HSE06 hybrid DFT predicts that nitrogen substituting for oxygen in ceria (CeO2) (remark: this charge state isn't settled) has a d_min(N–O), q = +5 of 1.26 Å, a N dopant offset from the lattice site at q = +5 of 2.45 Å, a d_min(N–O), q = +4 of 1.35 Å, a N dopant offset from the lattice site at q = +4 of 2.44 Å, a d_min(N–O), q = +2 of 1.33 Å and a N dopant offset from the lattice site at q = +2 of 0.59 Å. r2SCAN meta-GGA predicts that N on O's site in anatase TiO2 in I41/amd has a d_min(N–O), q = +5 of 1.26 Å, a N dopant offset from the lattice site at q = +5 of 1.21 Å, a d_min(N–O), q = +4 of 1.34 Å and a N dopant offset from the lattice site at q = +4 of 1.18 Å.